Q: What does HSE06 hybrid DFT give for zinc-blende GaN (space group F-43m)?
A: The electron effective mass m* is 0.20 mₑ.
Experimentally, it has an electron mass of 0.15 m_e (zincblende, band edge).

Q: What does r2SCAN meta-GGA give for AgC2N3 (space group Pnma) ((100) biaxial strain, ε = -2.4%)?
A: The computed E_g is 3.77 eV.

Task: estimate the MS2 result for Zr2IrNiGe4 (space group Pm).
Answer: density of states within about 0.2 eV of the Fermi energy 0.341 states/eV per atom

Task: estimate the PET-OMat-S (machine-learned potential) result for V4PbC2As (space group P-6m2).
Answer: incompressibility 146 GPa

Q: What does DFT (PBEsol) give for MgZn3Se4 (space group P-43m) (lattice fixed to that of MgZn3Po4)?
A: The electron effective mass m* is 0.05 mₑ.

Task: estimate the HSE06 hybrid DFT result for Mg3Zn5S6Te2 (space group P3m1).
Answer: electron effective mass m* 0.23 mₑ

Task: estimate the r2SCAN meta-GGA result for YTaN2O (space group P3221).
Answer: electron effective mass m* 0.84 mₑ

Q: What does r2SCAN meta-GGA give for TiNi2Si6 (space group P-3m1)?
A: The density of states within about 0.2 eV of the Fermi energy is 0.360 states/eV per atom.